## m-HfO2, Ca incorporated on the Hf sublattice paired with Sn incorporated on the Hf sublattice
PBE0 results
remark: the host may rearrange around Ca_Hf–Sn_Hf(0); the host may rearrange around Ca_Hf(0)
Eb (positive means attraction) for Ca_{Hf}^0 + Sn_{Hf}^0 -> (Ca_{Hf}-Sn_{Hf})^0: 0.33 eV

## wurtzite AlN [P63mc], Be on Al's site next to C on N's site
HSE06 results
remark: Be_Al–C_N(+6) can rearrange into a lower defect; Be_Al–C_N(+6) may not be converged; C_N(+5) may not be converged
Eb (positive means attraction) for EF at the VBM: 3.96 eV

## HfSiO4 [I41/amd], vacancy of O next to a vacancy of Si
HSE06 results
remark: v_O–v_Si can rearrange into a lower defect; v_Si(-4) may not be converged; v_Si can rearrange into a lower defect
Eb (positive means attraction) for v_{O}^+2 + v_{Si}^-4 -> (v_{O}-v_{Si})^-2: 5.89 eV
Eb (positive means attraction) for v_{O}^+1 + v_{Si}^-4 -> (v_{O}-v_{Si})^-3: 3.40 eV

## 4H-SiC, F incorporated on the C sublattice paired with N at an interstitial site
r2SCAN results
remark: F_C–N_i can rearrange into a lower defect; N_i can rearrange into a lower defect
Eb (positive means attraction) for F_{C}^+1 + N_{i}^0 -> (F_{C}-N_{i})^+1: 4.16 eV

## cubic InP [F-43m], Be incorporated on the In sublattice paired with a P antisite on the In site
r2SCAN results
Eb (positive means attraction) for Be_{In}^-1 + P_{In}^+2 -> (Be_{In}-P_{In})^+1: 0.47 eV
Eb (positive means attraction) for Be_{In}^-1 + P_{In}^+1 -> (Be_{In}-P_{In})^0: 0.33 eV
Eb (positive means attraction) for Be_{In}^-1 + P_{In}^0 -> (Be_{In}-P_{In})^-1: 0.14 eV

## cubic BAs, missing As atom paired with H at an interstitial site
HSE06 results
remark: v_As–H_i can rearrange into a lower defect; v_As(+1) can rearrange into a lower defect
Eb (positive means attraction) for EF at the VBM: 2.80 eV

## C [Fd-3m], Mg on C's site next to interstitial C
r2SCAN results
remark: Mg_C–C_i(+1) has rearranged away from the named sites
Eb (positive means attraction) for Mg_{C}^+1 + C_{i}^0 -> (Mg_{C}-C_{i})^+1: 6.34 eV

## tetragonal SnO, Ga incorporated on the Sn sublattice paired with Ga incorporated on the Sn sublattice
HSE06 results
Eb (positive means attraction) for Ga_{Sn}^+1 + Ga_{Sn}^+1 -> (Ga_{Sn}-Ga_{Sn})^+2: 0.77 eV
Eb (positive means attraction) for Ga_{Sn}^0 + Ga_{Sn}^0 -> (Ga_{Sn}-Ga_{Sn})^0: 0.58 eV
Eb (positive means attraction) for Ga_{Sn}^-1 + Ga_{Sn}^-1 -> (Ga_{Sn}-Ga_{Sn})^-2: -0.18 eV

## β-Si3N4 [P6_3/m], C incorporated on the Si sublattice paired with O at an interstitial site
HSE06 results
remark: C_Si–O_i(-4) can rearrange into a lower defect; some electrons of C_Si–O_i(-4) may be the host's own; C_Si–O_i(-4) may not be converged; C_Si–O_i can rearrange into a lower defect; the host may rearrange around O_i(-2)
Eb (positive means attraction) for C_{Si}^-2 + O_{i}^-2 -> (C_{Si}-O_{i})^-4: -0.91 eV

## BN [F-43m], C on B's site next to a vacancy of B
HSE06 results
Eb (positive means attraction) for EF at the VBM: -0.07 eV
Eb (positive means attraction) for EF at midgap: 1.87 eV
Eb (positive means attraction) for neutral pair from neutral constituents: 4.34 eV

## monoclinic ZrO2 [P21/c], C on O's site next to Sc on Zr's site
HSE06 results
remark: C_O(+6) may not be converged
Eb (positive means attraction) for C_{O}^+6 + Sc_{Zr}^-1 -> (C_{O}-Sc_{Zr})^+5: 1.71 eV

## α-quartz SiO2, B incorporated on the Si sublattice paired with Cu at an interstitial site
PBE0 results
remark: the host may rearrange around B_Si–Cu_i(-2); the host may rearrange around Cu_i(-1)
Eb (positive means attraction) for B_{Si}^-1 + Cu_{i}^-1 -> (B_{Si}-Cu_{i})^-2: 0.03 eV